DFT results

Q: What does r2SCAN+rVV10 give for monoclinic Li6Sn4S5 (space group No. 12)?
A: The bulk modulus K is 38 GPa.

Q: What does DFT (r2SCAN) give for tetragonal Ta2MoO6 (space group No. 136)?
A: The formation enthalpy is -2.62 eV atom⁻¹.

Q: What does DFT (r2SCAN) give for monoclinic Rb2K3TlCd2Ga2Se8 (space group No. 4) (temperature: 300)?
A: The r2SCAN Boltzmann-transport lattice thermal conductivity κ_l along the best-conducting direction at 300 K is 0.37 W m⁻¹ K⁻¹, the Tr(κ_L)/3 of the isotopically pure material at 300 K (BTE, r2SCAN functional) is 0.27 W m⁻¹ K⁻¹, the Γ_4ph/Γ_total of heat-carrying phonons at 300 K (r2SCAN, BTE) is 19.5 %, the cutoff MFP giving half of the total lattice thermal conductivity at 300 K by the BTE with the r2SCAN meta-GGA is 7.5 nm, the r2SCAN-BTE κ_l ∥ a at 300 K is 0.22 W m⁻¹ K⁻¹ and the lattice contribution to the thermal conductivity along b at 300 K (Boltzmann transport, r2SCAN meta-GGA) is 0.37 W m⁻¹ K⁻¹.

Q: What does HSEsol give for IrB (space group F-43m)?
A: The static relative permittivity is 47.7.

Task: estimate the DFT (r2SCAN) result for defect chalcopyrite cadmium gallium telluride.
Answer: high-frequency dielectric constant ε_∞ (r2SCAN) 8.70

Q: What does r2SCAN+rVV10 give for rhombohedral Li2Sr2Ca2Ge2Te4Se3 (space group No. 166)?
A: The static relative permittivity is 48.2.

Q: What does r2SCAN, with independent particles give for cubic Dy3PbB (space group No. 221)?
A: The imaginary part of the film's refractive index at 365 nm is 3.27 and the index of refraction of the film at 365 nm is 3.36.

Q: What does Boltzmann equation in PET-MAD, on a structure that the potential relaxed and DFT didn't give for orthorhombic InBr3 (indium(III) bromide) (space group No. 52) (temperature: 300)?
A: The average phonon thermal conductivity at 300 K from Boltzmann transport with an ML potential is 0.94 W m⁻¹ K⁻¹, the κ_L along the highest-κ_L direction (BTE, MLIP, 300 K) is 1.10 W m⁻¹ K⁻¹, the MLIP-BTE phonon thermal conductivity at 300 K, minimised over all directions is 0.73 W m⁻¹ K⁻¹, the highest-to-lowest directional ratio of lattice thermal conductivity κ_l at 300 K obtained by solving the BTE with a machine learning potential (MLP) is 1.50, the κ_L,avg (300 K, isotopically pure, BTE, MLIP) is 0.94 W m⁻¹ K⁻¹ and the mean frequency-normalised phonon linewidth at 300 K from MLIP-based Boltzmann transport is 3.96 %.

Q: What does Boltzmann equation in PET-MAD, on a structure that the potential relaxed and DFT didn't give for tetragonal Cd2SeS (space group No. 122) (temperature: 300)?
A: The relative coherence contribution to the lattice thermal conductivity at 300 K (BTE, machine-learned potential) is 1.91 %, the relative weight of the four-phonon channel in the scattering of phonons that carry heat, from MLIP-based Boltzmann transport at 300 K is 38.6 %, the Λ at κ_cum/κ_L = 0.5 (MLP-based phonon BTE, 300 K) is 193.5 nm, the a-axis lattice thermal conductivity at 300 K (BTE, machine-learned potential) is 6.56 W m⁻¹ K⁻¹, the MLIP-BTE κ_l ∥ b at 300 K is 6.56 W m⁻¹ K⁻¹ and the lattice thermal conductivity κ_L in the c direction at 300 K from the phonon BTE with a machine learning interatomic potential is 6.30 W m⁻¹ K⁻¹.

Task: estimate the DFT (r2SCAN) result for orthorhombic BeTiGeO5 (space group No. 62).
Answer: shear modulus of elasticity 63 GPa and tensile modulus 167 GPa

Task: estimate the r2SCANh result for Ba2Ti2NF9 (space group P2).
Answer: magnetization M 0.00 Bohr magnetons per atom

Task: estimate the DFT (r2SCAN) result for TlAlO3 (space group Pnma).
Answer: shear modulus of elasticity 103 GPa and tensile modulus 265 GPa

Task: estimate the r2SCAN+rVV10 result for monoclinic Rb3Ag2GaS4 (space group No. 14).
Answer: average sound velocity v_m 1.66 km/s, maximum speed of sound in any direction 3.48 km/s, speed of the slowest acoustic mode in its slowest direction 1.14 km/s, acoustic impedance Z (polycrystal) 11.3 MRayl and minimum lattice thermal conductivity at 300 K (Cahill model) 0.34 W m⁻¹ K⁻¹

Q: What does Meep, on r2SCAN give for orthorhombic Bi3IrO7 (space group No. 63)?
A: The wire-grid polarisation extinction ratio for 365 nm light is 9.7 dB and the WGP transmission T (λ = 365 nm) is 77 %.

Task: estimate the an optimally tuned hybrid with spin-orbit coupling result for rhombohedral Zn3InAlO6 (space group No. 160).
Answer: calculated band-gap energy 4.23 eV

Task: estimate the r2SCAN+rVV10 result for rhombohedral LiTaSe2 (space group No. 160).
Answer: bulk modulus K 77 GPa

Q: What does DFT (r2SCAN) give for the (012) surface plane of orthorhombic GaO (gallium monoxide) (space group No. 61)?
A: The surface formation energy is 1.23 J/m².

Q: What does Boltzmann equation in r2SCAN, with K's mass set to 133 give for KAl3GeSb2 (space group Pnnm) (temperature: 300, mass of: K, mass: 133.0)?
A: The off-diagonal share of the phonon thermal conductivity at 300 K from r2SCAN Boltzmann transport with one atomic species assigned a different mass is 3.37 %, the four-phonon scattering fraction for heat-carrying modes at 300 K from the Boltzmann transport equation with r2SCAN and an altered atomic mass for one element is 13.1 %, the mean free path above which phonons carry half of the heat at 300 K (Boltzmann transport equation, r²SCAN, altered mass for one element) is 30.0 nm, the lattice thermal conductivity along the a axis at 300 K from the Boltzmann transport equation in r2SCAN with the atomic mass of one element changed is 2.63 W m⁻¹ K⁻¹, the b-axis lattice thermal conductivity at 300 K (BTE, r2SCAN) with the atomic mass of one element changed is 1.80 W m⁻¹ K⁻¹ and the r²SCAN Boltzmann transport lattice thermal conductivity κ_lat along c at 300 K with an artificial mass for one element is 5.57 W m⁻¹ K⁻¹.

Task: estimate the a photodiode's simulation (drift-diffusion from r2SCAN+rVV10 and HSE06, with an input set by hand) result for monoclinic SiAs (space group C2/m) (wavelength: 580, thickness: 500, diameter: 5, bias: 0, gap: HSE06, bands: semilocal, shift: -0.3) (remark: with an input set by hand).
Answer: photodetector bandwidth 34.76 GHz, QE at 580 nm 87 %, bandwidth-efficiency product (BEP) 30.26 GHz and saturation current density J_sat 6277.3 A/cm²

Task: estimate the DFT-PBEsol result for hexagonal BaMgBe4 (space group No. 191).
Answer: density ρ 3.17 g/cc, energy above the convex hull of competing phases 352 meV/atom and DOS(E_F) 0.51 per eV per atom

Task: estimate the r2SCAN+rVV10 result for monoclinic PbSn2GeTe4 (space group No. 8).
Answer: density ρ 6.78 g/cc, energy above the convex hull of competing phases 24 meV/atom and E_coh 3.27 eV atom⁻¹

Task: estimate the derived from AMSET without the carriers' screening of phonons (r2SCAN's bands fitted to HSE06's, with spin-orbit coupling), and from the phonons' Boltzmann equation (r2SCAN+U) result for tetragonal TlCuO (space group No. 88) (temperature: 900, bands: hse06, carriers: electrons, doping: 19).
Answer: n-type zT_max at 900 K with κ_lat extrapolated from 300 K 1.01

Task: estimate the derived from AMSET without the carriers' screening of phonons (r2SCAN's bands fitted to HSE06's, with spin-orbit coupling), and from the phonons' Boltzmann equation (r2SCAN+rVV10) result for rhombohedral TlInSe2 (thallium indium diselenide) (space group No. 166) (temperature: 300).
Answer: n-type zT_max at 600 K with κ_lat extrapolated from 300 K 0.79

Task: estimate the DFT (r2SCAN) result for NiZnGe (space group F-43m).
Answer: magnetization M 0.00 Bohr magnetons per atom